transition-state theory on r2SCAN+rVV10 run on a-Si3N4 with 4.3 NH2/nm² and 4.3 NH/nm², (tert-butylimido)tris(dimethylamido)tantalum adsorbed, 1.16 nm² cell, gas at 10 Pa (remark: not checked against measurements; crowded by its periodic images; one patch of a glass that a learned potential made; the slab has a lower form) finished: log10 of the equilibrium fractional coverage of the molecular (non-dissociated) precursor state at 250 °C, ignoring its reactions = -5.1
transition-state theory on r2SCAN+rVV10 run on methylated amorphous SiO2 (a model of SiOCH), with 2.8 Si-CH3 and 1.4 OH per nm², carrying the product of O-H* + Ru(C6H6)(chd) → O-Ru(C6H6)(chd·H)*, H2 adsorbed, 1.45 nm² cell, gas at 10 Pa (remark: not checked against measurements; one patch of a glass that a learned potential made; the slab may have a lower form) finished: log10 of the equilibrium fractional coverage of the molecular (non-dissociated) precursor state at 250 °C, ignoring its reactions = -7.9